Computed values

With HSE06, we obtain for Pb4SnS3Se2 in I4/mmm (+2% uniaxial strain along [110]) a calculated minimum vertical band gap of 0.543 eV, an elastic strain energy of 3.926 meV/atom and an applied uniaxial stress (σ > 0 for tension) of 2.266 GPa.